| Formula | Symmetry | Case | Theory | Result |
|---|---|---|---|---|
| rhombohedral HgZnSSe | R3m | -1.5% (0001) biaxial strain, out-of-plane dimension fixed | HSE06 | computed smallest direct gap 0.669 eV |
| tetragonal MgLa2Y | P4mm | - | HSE06 | density of states within about 0.2 eV of the Fermi level 1.024 states/eV per atom; mean Fermi velocity 2.980 10⁵ m/s |
| orthorhombic Pt2CuIn | Cmmm | - | r2SCAN | volume 15.5 Å³ per atom |
| orthorhombic Ti3NiN | Cmcm | using the Zr3NiN cell parameters | PBEsol | lowest optical phonon at the zone centre (negative if imaginary) 91.30 cm⁻¹ |
| cubic MgIn3O | Pm-3m | - | MACE-MPA-0 (machine-learned potential) | highest zone-centre vibration of the computed cell 248.7 cm⁻¹ |
| tetragonal Cd5S3Se2 | I-4m2 | -2% [001] uniaxial strain | DD-RSH-CAM | computed smallest direct gap 2.211 eV |
| tetragonal Fr2RhF5 | P4/mmm | (001) biaxial strain, ε = -2% | r2SCAN | net magnetic moment 0.00 μB per atom |
| AuInO2 | R-3m | - | HSE06 | elastic constant C33 354.9 GPa; elastic constant C44 19.63 GPa; Poisson's ratio (Hill average) 0.369; longitudinal speed of sound in a polycrystal 4.467 km/s; transverse speed of sound in a polycrystal 2.034 km/s; elastic Debye temperature 278.4 K |